Computed values

Crystal & Symmetry & Method & Remark & Result \\
\hline
SrPbTi$_{2}$O$_{6}$ & Pmm2, No. 25 & SevenNet-0 (machine-learned potential) & doubtful: it relaxed to a cell whose proportions differ from the given one's by over 8% & arithmetic mean of the Voigt and Reuss shear moduli 37.81 GPa; polycrystalline Young's modulus (Hill) 92.31 GPa \\
Sr$_{2}$HfZrO$_{6}$ & Pmm2, No. 25 & MACE-MPA-0 (machine-learned potential) & - & arithmetic mean of the Voigt and Reuss shear moduli 60.02 GPa; polycrystalline Young's modulus (Hill) 157.8 GPa; Voigt-Reuss-Hill Poisson ratio ν$_{VRH}$ 0.315; v$_{L}$ (polycrystal) 5.998 km/s; polycrystalline transverse sound velocity 3.120 km/s; θ$_{D}$ from elastic constants 425.6 K \\
TiNbH4 & R-3m & PET-OMat-S (machine-learned potential) & - & arithmetic mean of the Voigt and Reuss shear moduli 38.29 GPa; polycrystalline Young's modulus (Hill) 106.3 GPa; elastic constant C$_{11}$ 224.6 GPa; elastic constant C$_{12}$ 121.7 GPa; elastic constant C$_{13}$ 128.6 GPa; elastic constant C$_{33}$ 209.9 GPa \\
rock-salt InN & - & MACE-MPA-0 (machine-learned potential) & - & arithmetic mean of the Voigt and Reuss shear moduli 93.68 GPa; polycrystalline Young's modulus (Hill) 237.3 GPa; elastic constant C$_{11}$ 273.1 GPa; elastic constant C$_{12}$ 117.8 GPa; elastic constant C$_{44}$ 106.2 GPa \\